With r2SCAN+rVV10, we obtain for Nb2S (P4/nmm) an ε′(633 nm) of -0.84 and an ε″(633 nm) of 20.
With r²SCAN, we obtain for In5Se (P4/mmm) a bare plasma frequency ω_pl of 5.11 eV, a Fermi velocity v_F (rms) of 8.60 ×10⁵ m/s, a ρ·λ of 17.7 ×10⁻¹⁶ Ω m², a lowest plasma frequency ω_p of 4.02 eV, a Drude plasma energy (maximum over directions) of 5.58 eV and a product of resistivity and electron mean free path along the most favourable axis of 14.9 ×10⁻¹⁶ Ω m².
With r²SCAN, we obtain for Tl2InPu3O12 (No. 5) a m_e* at 11° from the ab-plane normal of 2.1 m₀, a m_e* at 11° from a of 3.0 m₀ and an electron effective mass m_e* along the b direction of 4.3 m₀.
Calculations on CoTa2O6 (P321) with r2SCAN+U yield a dE_g/dP of -9.3 meV/GPa, a computed band gap volume deformation potential of 2.06 eV, a computed hydrostatic deformation potential of the lowest direct gap (dE/d ln V) of 2.28 eV, a d(log moment)/d(log volume) of 0.03 and a bulk modulus of 223 GPa.
With r²SCAN, we obtain for Nb2Mn3Pt (No. 166) a maximum spin moment within an atomic sphere of 3.27 μ_B.
Calculations on Ag6MoF12 (No. 148) with r²SCAN yield a mean Bader atomic volume of silver of 19.7 Å3, a mean Bader atomic volume of molybdenum of 9.2 Å3 and a mean Bader atomic volume of fluorine of 14.2 Å3.
Calculations on Ba3CaGa3 (P63/mmc) with r²SCAN yield an imaginary part of the dielectric constant due to interband transitions at 0.5 eV of 28, an imaginary part of the dielectric constant due to interband transitions at 0.75 eV of 22, an imaginary part of the dielectric constant due to interband transitions at 1 eV of 20, an imaginary part of the dielectric constant due to interband transitions at 1.25 eV of 18, an imaginary part of the dielectric constant due to interband transitions at 1.5 eV of 19 and an imaginary part of the dielectric constant due to interband transitions at 2 eV of 18.
With r2SCAN + spin-orbit coupling, we obtain for Zn2P3Cl (No. 15) a valence-band spin splitting of 0.00 meV, a valence-band spin-splitting strength α_v of 0.00 eV Å, a magnitude of the conduction-band spin splitting of 0.00 meV and a SOC-induced spin-splitting parameter α (conduction band) of 0.00 eV Å.
Calculations on C12H4CoS12 (P-1) with r2SCAN+rVV10 yield a density of electronic states at ε_F of 0.071 per eV per atom.
With r2SCAN+U, we obtain for Ca2CuRh3O8 (Cm) a V_zz(Cu) of -4.89 ×10²¹ V/m², a Cu-site field-gradient asymmetry parameter of 0.61, a Cu quadrupolar coupling magnitude of 26.0 MHz and a highest nuclear quadrupole resonance frequency of copper of 13.8 MHz.
Calculations on Rb2HgO (No. 8) with r2SCAN+rVV10 shifted to the HSE06 gap yield a refractive index n (λ → ∞) of 2.15, an electronic dielectric constant of 4.63, a real part of the complex refractive index at 589 nm of 2.10, a Δn(λ → ∞) of 0.251, an optical birefringence at 589 nm of 1.114 and a direct-transition absorption onset at α = 1 × 10⁴ cm⁻¹ of 1.78 eV.
With r2SCAN+U+rVV10, we obtain for FeNF2 (No. 12) a B/G of 2.11, a longitudinal sound velocity v_L of 3.32 km s⁻¹, a transverse elastic wave velocity v_t of 1.79 km s⁻¹, an average sound velocity of 2.00 km s⁻¹, a Debye temp. of 236 K and an amorphous limit of the lattice thermal conductivity of 0.60 W/m·K.
Calculations on BiCoSbO6 (No. 102) with r2SCAN+U yield a d_NN(Sb–O) of 1.99 Å, a d_NN(Co–O) of 2.06 Å and a d_NN(Bi–O) of 2.10 Å.
Calculations on Ni5Ir4 (I4/mmm) with r²SCAN yield an average volume per atom of 12.3 Å3/atom.
With r²SCAN, we obtain for Hf4Ti2Al3C3 (C2/c) a mean Bader atomic volume of hafnium of 14.1 Å3, a mean Bader atomic volume of titanium of 10.1 Å3, a mean Bader atomic volume of aluminum of 23.4 Å3 and a mean Bader atomic volume of carbon of 13.5 Å3.
Calculations on CaRhGa2 (No. 63) with r²SCAN yield a bare plasma frequency ω_pl of 5.05 eV, a Fermi velocity v_F (rms) of 6.12 ×10⁵ m/s, a ρ·λ of 12.7 ×10⁻¹⁶ Ω m², a lowest plasma frequency ω_p of 3.50 eV, a Drude plasma energy (maximum over directions) of 5.66 eV and a product of resistivity and electron mean free path along the most favourable axis of 9.88 ×10⁻¹⁶ Ω m².